DFT results

With HSE06, we obtain for orthorhombic YInF₆ (Pmn2₁) a calculated E_gap of 7.13 eV. With r2SCAN, we obtain for monoclinic K₃MoO₄(OH) (Cc) a formation energy of -2.01 eV atom⁻¹. Calculations on triclinic HgI₃Cl (P1) with r²SCAN+rVV10 yield a ρ of 5.68 g/cm^3 and a cohesive energy Ec of 1.61 eV atom⁻¹. With r²SCAN+rVV10, we obtain for hexagonal RaAuBi (P6̄m2) an incompressibility of 45 GPa, an elastic shear modulus of 23 GPa and a Young's modulus (Y) of 58 GPa.